First-principles data

1. ScCu3 (space group I4/mmm), (100) surface, 7.9 Å film: PET-OMat-S (machine-learned potential) surface formation energy 1.35 J/m²
2. InPbI3 (space group Cmcm): DFT-PBE volume 43.0 A^3/atom
3. rock-salt NbC: DFT-PBEsol DOS within ~0.4 eV of EF 0.375 states/eV per atom
4. epsilon-FeSi (space group P2₁3, cubic): WC calculated energy gap between occupied and unoccupied states 0.166 eV
5. beta-Ge3N4 (space group P63/m), (0001) surface, 4.7 Å film: PBE+D3(BJ) surface formation energy 2.25 J/m²
6. FePd (space group R-3m): EAM (force field) volume 13.3 A^3/atom
7. chalcopyrite BeSiN₂, neutral N self-interstitial, supercell of 32 atoms: DFT-PBEsol calculated maximum gap around the Fermi energy 0.865 eV, calculated energy gap between occupied and unoccupied states 0.865 eV
8. H₄NF-I, (101̄0) facet, 3.8 Å slab: DFT (r2SCAN) electron affinity χ 0.51 eV